compound  case  theory  remark  result
YAG (YAG)  Si substitutional on O  r²SCAN with HSE06 band edges  the host's gap may be too narrow  transition level ε(2+/0) measured from the VBM 4.47 eV; transition level ε(2+/0) measured down from the CBM 1.79 eV
elementary step CH3N(C)CH2CH2N(CH2)CH3* → CH3N(C)CH2CH2N(CH)CH3* + H* at the Al/Co-terminated (110) surface of CoAl  -  harmonic transition-state theory on r²SCAN+rVV10//rev-vdW-DF2  the same calculation in rev-vdW-DF2 missed its lab check on barriers; the slab's lower magnetic state isn't used  log₁₀ of the forward rate constant k_f (s⁻¹) at 200 °C 11.5; log₁₀ of the forward rate constant k_f (s⁻¹) at 300 °C 11.8; log₁₀ of the forward rate constant k_f (s⁻¹) at 400 °C 12.1; log10(k_rev/s⁻¹) at 300 °C, per site at unit coverages 7.4
amorphous 1:2:1 indium-gallium-zinc oxide  O atom (neighbours Ga at 1.85 Å (which has 4 O), Ga at 1.96 Å (4 O), In at 2.11 Å (6 O); 3.69 Å from the defect) at interstitial H (charge -1; as H on metal; nearest metals Zn at 1.6 Å, Ga at 1.8 Å, In at 3.1 Å, Ga at 3.2 Å and Ga at 3.2 Å)  r²SCAN  such values missed their lab check; a learned potential made the glass; usually not the lowest form at this charge  C_Q(¹⁷O) 4.87 MHz; electric field gradient asymmetry parameter 0.51
amorphous In-Ga-Zn oxide (In:Ga:Zn = 2:2:1)  O atom (bonded to 4 In at 2.18 to 2.27 Å), defect-free, quenched sample 8  r²SCAN  such values missed their lab check; a learned potential made the glass  C_Q(¹⁷O) -1.12 MHz; electric field gradient asymmetry parameter 0.76